DFT results

Compound & Space group & Case & Method & Remark & Result \\
\hline
orthorhombic Y$_2$W$_3$O$_{12}$ & - & Zr at the Y position & HSE06 & - & ε(+1/0) − E$_v$ 5.22 eV; donor ionization energy (+1/0) 0.93 eV; acceptor ionization energy (0/-1) 5.95 eV; E$_c$ − ε(0/-1) 0.21 eV \\
MgHg$_2$Se$_3$ (magnesium mercury selenide) & Imm2 & Ni at the Mg position & r2SCAN+rVV10 with HSE06 band edges & - & ε(+1/0) − E$_v$ 0.15 eV; donor ionization energy (+1/0) 0.82 eV \\
Ca$_4$P$_6$O$_{19}$ & P$\bar{1}$ & Y at the Ca position, Wyckoff 2i, at 0.1 0.65 0.33 in direct coordinates & HSE06 & - & ε(+1/-1) − E$_v$ 4.51 eV; E$_c$ − ε(+1/-1) 2.92 eV \\
Sc3In3ZrSe8 & R-3m & Zr vacancy & HSE06 & further charges may be stable & acceptor ionization energy (0/-1) 0.00 eV; E$_c$ − ε(0/-1) 0.29 eV; ε(-1/-2) − E$_v$ 0.01 eV; E$_c$ − ε(-1/-2) 0.28 eV; ε(-2/-3) − E$_v$ 0.03 eV; E$_c$ − ε(-2/-3) 0.26 eV \\
příbramite (CuSbSe$_2$) & - & Cr at the Cu position & r2SCAN+rVV10 with HSE06 band edges & - & ε(+1/0) − E$_v$ 0.65 eV; donor ionization energy (+1/0) 0.56 eV \\
m-ZrO$_2$ & - & N–Y complex (N$_\text{O}$–Y$_\text{Zr}$) & PBE0 & N_O–Y_Zr(+6) has rearranged away from the named sites; the host may rearrange around N_O–Y_Zr(+6); N_O–Y_Zr(+6) may not be converged & ε(+6/+4) − E$_v$ 0.74 eV \\
CuIn3P2Te2 & P-4m2 & In on Cu's site & HSE06 & further charges may be stable & ε(+2/+1) − E$_v$ 0.77 eV; E$_c$ − ε(+2/+1) 0.03 eV; ε(+1/0) − E$_v$ 0.80 eV; donor ionization energy (+1/0) 0.00 eV \\
SrZrO$_3$ (strontium zirconium oxide) & Pnma & Pr at the Sr position & HSE06 & further charges may be stable; 4f levels left out & ε(+1/0) − E$_v$ 5.31 eV; donor ionization energy (+1/0) 0.00 eV \\